Simulation summary

When the Ba–Cu complex (Ba_Hf–Cuᵢ) in monoclinic HfO₂ in P2₁/c (charge 0, spin 1/2, about C1 symmetry, nucleus: O with 1 Cu at 1.93 Å and 3 Hf at 2.13 to 2.21 Å, 1.93 Å from the atom with the most spin) is calculated with r2SCAN on HSE06 geometries, the ¹⁷O quadrupole coupling constant is -3.33 MHz and the Voronoi spin population of the atom is 0.110 electrons. We ran HSE06 hybrid DFT on the Mg–O complex (Mg_Si–Oᵢ) in 4H-SiC (4H polytype, charge +1, spin 1/2, on the quasi-cubic site of Si, about C1 symmetry, nucleus: O with 1 C at 1.31 Å, 1 Si at 1.70 Å and 1 Mg at 1.99 Å, part of the defect, 2.96 Å from the atom with the most spin) and found that its ¹⁷O quadrupole coupling constant is 9.58 MHz, its asymmetry of the EFG tensor is 0.44, its Voronoi spin population of the atom is 0.001 electrons and its net p-electron spin within the atom's projector augmented-wave sphere is 0.001 electrons. We ran r2SCAN on HSE06 geometries on a W substitutional on Sn in rutile SnO₂ in P4₂/mnm (charge +1, spin 1/2, about D2h symmetry, nucleus: O with 3 Sn at 2.06 Å, 3.61 Å from the atom with the most spin, mean of 4 alike) (remark: sensitive to the k-mesh) and found that its ¹⁷O quadrupole coupling constant is 6.47 MHz and its Voronoi spin population of the atom is 0.001 electrons. We ran r2SCAN on HSE06 geometries on the Ga–Ga complex (Ga_Zr–Ga_Zr) in monoclinic ZrO₂ in P2₁/c (charge -1, spin 1/2, about C1 symmetry, nucleus: O with 1 Ga at 1.98 Å and 1 Zr at 2.20 Å, with the most spin) (remark: this charge is never the stable one) and found that its ¹⁷O quadrupole coupling constant is -12.3 MHz and its Voronoi spin population of the atom is 0.748 electrons. When a Pd substitutional on Ti in rutile TiO₂ in P4₂/mnm (charge -1, spin 1/2, about D2h symmetry, nucleus: O with 2 Ti at 1.88 to 1.97 Å and 1 Pd at 2.02 Å, 2.02 Å from the atom with the most spin, mean of 4 alike) is calculated with r2SCAN on HSE06 geometries, the ¹⁷O quadrupole coupling constant is -5.67 MHz and the Voronoi spin population of the atom is 0.008 electrons. When a Ni substitutional on Hf in hafnon (HfSiO₄) (charge -1, spin 3/2, about Cs symmetry, nucleus: O with 1 Si at 1.63 Å, 1 Ni at 2.10 Å and 1 Hf at 2.21 Å, 2.1 Å from the atom with the most spin, mean of 2 alike) is calculated with DD-PBE0 on HSE06 geometries (remark: the sign means little, as η is near 1), the ¹⁷O quadrupole coupling constant is -4.16 MHz. We ran DD-PBE0 on HSE06 geometries on the La–N complex (La_Zr–N_O) in zircon (ZrSiO₄) (charge 0, spin 1, about Cs symmetry, nucleus: O with 1 Si at 1.60 Å and 2 Zr at 2.14 to 2.27 Å, 2.69 Å from the atom with the most spin, mean of 2 alike) (remark: the ground state is unsure; the sign means little, as η is near 1) and found that its ¹⁷O quadrupole coupling constant is 2.43 MHz. We ran r2SCAN on HSE06 geometries on the F–N complex (F_O–N_O) in periclase (MgO) (charge +1, spin 1/2, about C2 symmetry, nucleus: O with 6 Mg at 2.08 to 2.15 Å, 2.92 Å from the atom with the most spin, mean of 2 alike) and found that its ¹⁷O quadrupole coupling constant is -0.43 MHz and its Voronoi spin population of the atom is 0.034 electrons. When the Hf–Si complex (Hf_Al–Si_Al) in theta-Al₂O₃ (charge -1, spin 1/2, on the Al site with 4 O at a mean 1.77 Å and the Al site with 6 O at a mean 1.93 Å, about Cs symmetry, nucleus: O with 3 Al at 1.78 to 1.82 Å, 3.31 Å from the atom with the most spin) is calculated with r2SCAN on HSE06 geometries, the ¹⁷O quadrupole coupling constant is 3.30 MHz and the Voronoi spin population of the atom is 0.085 electrons. When Ga on Ge's site in rutile GeO2 in P42/mnm (charge 0, spin 1/2, about Cs symmetry, nucleus: O with 3 Ge at 1.86 to 1.92 Å, 2.66 Å from the atom with the most spin, mean of 2 alike) is calculated with r2SCAN on HSE06 geometries, the ¹⁷O quadrupole coupling constant is 7.22 MHz and the Voronoi spin population of the atom is 0.027 electrons. We ran r2SCAN on HSE06 geometries on C on O's site next to Ti on Hf's site in HfZrO4 in Pc (polar orthorhombic phase, Hf and Zr in alternate (001) planes, charge +1, spin 1/2, on the O site with 2 Hf and 1 Zr at a mean 2.11 Å, about C1 symmetry, nucleus: O with 1 Ti at 1.96 Å, 2 Zr at 2.14 to 2.28 Å and 1 Hf at 2.26 Å, 2.65 Å from the atom with the most spin) (remark: this charge is never the stable one) and found that its ¹⁷O quadrupole coupling constant is -0.94 MHz and its Voronoi spin population of the atom is 0.025 electrons. We ran r2SCAN on HSE06 geometries on N on O's site next to Zn on Ga's site in beta-Ga2O3 in C2/m (charge +3, spin 1/2, on the Ga site with 4 O at a mean 1.84 Å and the O site with 3 Ga at a mean 1.91 Å, about Cs symmetry, nucleus: O with 3 Ga at 1.78 to 1.99 Å, 4.22 Å from the atom with the most spin, mean of 2 alike) and found that its ¹⁷O quadrupole coupling constant is 6.68 MHz and its Voronoi spin population of the atom is 0.006 electrons.